First-principles data

| formula | symmetry | theory | p-type doping limit above G0W0's valence-band top [eV] | n-type doping limit below G0W0's conduction-band bottom [eV] |
|---|---|---|---|---|
| GaMg2N4Sb | Pmn21 | r2SCAN for the defects, against the other code's G0W0 band edges | 1.77 | 0.38 |